Calculated properties

DFT-r2SCAN predicts that BaIn2Sn8 (space group C2/m) has a barium 5d density of states at the Fermi energy per eV per barium atom of 0.32, an indium 5s density of states at the Fermi energy per eV per indium atom of 0.11, an indium 5p density of states at the Fermi energy per eV per indium atom of 0.31, a tin 5s density of states at the Fermi energy per eV per tin atom of 0.091 and a tin 5p density of states at the Fermi energy per eV per tin atom of 0.31.

DFT-r2SCAN predicts that Nb6Rh5Ir (space group Immm) has an E_form of -0.48 eV per atom.

DFT-r2SCAN gives BaAgZn2 (space group R-3m) a rigidity modulus of 11.2 GPa, a modulus of elasticity in tension of 30.8 GPa, a Poisson ratio (ν) of 0.38, a D_calc of 6.09 g/cm^3, a bulk modulus (K) of 41.9 GPa and a universal anisotropic index of 11.

DFT-r2SCAN predicts that K2LiCu3F12 (space group C2) has an electron DOS effective mass of 14 m_e, an effective conduction band density of states (300 K) of 1.3e+21 per cm³, an energy separation to the next conduction band of the same spin of 0.04 eV, an effective mass (holes) of 14 m_e, a density of states effective mass of holes of 9.5 m_e and an effective density of states at the valence band edge at room temperature of 7.3e+20 per cm³.

DFT-r2SCAN gives SrSi6 (space group Cmcm) a CIELAB lightness of 73, an a* (CIELAB colour) of 1, a colour coordinate b* of -8 and a colour coordinate C* (CIELAB) of 8.

DFT-r2SCAN gives BiMg2O4 (space group Fd-3m) a d ln M/d ln V of 0.34 and a bulk modulus (K) of 134 GPa.

DFT-r2SCAN gives ScMg3Cu8 (space group R3m) a nearest-neighbour Cu–Cu distance of 2.46 angstrom, a minimum magnesium–copper bond distance d_min of 2.86 angstrom and a minimum scandium–copper bond distance d_min of 2.88 angstrom.

DFT-HSE06 gives Zn2MnSiO6 (space group P21) a calculated min. direct gap of 2.63 eV.